Simulation summary

According to vdW-DF3-opt2, Ir$_3$Zn(100) (I4/mmm, No. 139) (t$_{film}$ = 3.8 Å) has a vacuum work function of 5.21 eV.